NiSi3P4 (I-42m) | PBE | mass per unit volume 3.13 g cm⁻³ | E_compound − E_competing phases -6 meV/atom | cohesive energy of the solid 4.31 eV per atom
Zr6FeAl2 (P-62m), spin-restricted | r²SCAN | mass per unit volume 6.02 g cm⁻³ | cohesive energy of the solid 5.37 eV per atom | density of states at the Fermi level 1.175 per eV per atom
Ti(SeO3)2 (P-3) | r2SCAN+rVV10 | mass per unit volume 4.01 g cm⁻³ | E_compound − E_competing phases 46 meV/atom | cohesive energy of the solid 4.68 eV per atom
CsCuO (Cmcm) | PBE | mass per unit volume 4.30 g cm⁻³ | E_compound − E_competing phases -64 meV/atom | cohesive energy of the solid 3.42 eV per atom
HfNiBC (Cmcm) | r²SCAN | mass per unit volume 10.25 g cm⁻³ | E_compound − E_competing phases 237 meV/atom | cohesive energy of the solid 6.68 eV per atom | density of states at the Fermi level 0.49 per eV per atom
LiB2H7 (Fdd2) | PBE | mass per unit volume 0.48 g cm⁻³ | cohesive energy of the solid 3.20 eV per atom
FeOCl-type titanium nitride bromide | r2SCAN+rVV10 | mass per unit volume 4.31 g cm⁻³ | cohesive energy of the solid 5.37 eV per atom
Mo2Mn4ZnAl (R-3m) | PBE | mass per unit volume 8.18 g cm⁻³ | E_compound − E_competing phases 97 meV/atom | cohesive energy of the solid 4.12 eV per atom | density of states at the Fermi level 0.69 per eV per atom
Sr2NiSeO6 (Fm-3m) | r²SCAN | mass per unit volume 5.95 g cm⁻³ | E_compound − E_competing phases 110 meV/atom | cohesive energy of the solid 4.67 eV per atom
NaLiGa2Te4 (I-4) | r²SCAN | mass per unit volume 4.36 g cm⁻³ | E_compound − E_competing phases 18 meV/atom | cohesive energy of the solid 2.89 eV per atom
orthorhombic barium vanadium trisulfide (Cmc21) | r2SCAN+rVV10 | mass per unit volume 4.22 g cm⁻³ | E_compound − E_competing phases 3 meV/atom | cohesive energy of the solid 4.96 eV per atom; vs measured: BaVS3 (hexagonal, P63/mmc): density = 4.28 g/cm³ (X-ray diffraction)
silver vanadium trioxide (AgVO3) (Pbcm) | PBE | mass per unit volume 3.29 g cm⁻³ | E_compound − E_competing phases 12 meV/atom | cohesive energy of the solid 5.14 eV per atom; vs measured: AgVO3 (orthorhombic): density = 5200 kg/m³
NbCo (Pm-3m) | r²SCAN | mass per unit volume 8.62 g cm⁻³ | E_compound − E_competing phases -44 meV/atom | cohesive energy of the solid 5.71 eV per atom | density of states at the Fermi level 0.37 per eV per atom
Sc(OH)2Br (P-3m1) | r2SCAN+rVV10 | mass per unit volume 3.03 g cm⁻³ | E_compound − E_competing phases 64 meV/atom | cohesive energy of the solid 4.71 eV per atom
NbFeBe4 (Cmmm) | r²SCAN | mass per unit volume 5.05 g cm⁻³ | E_compound − E_competing phases 91 meV/atom | cohesive energy of the solid 4.53 eV per atom | density of states at the Fermi level 0.37 per eV per atom
NaGaSe2 (I-42d) | r2SCAN+rVV10 | mass per unit volume 4.04 g cm⁻³ | E_compound − E_competing phases 9 meV/atom | cohesive energy of the solid 3.39 eV per atom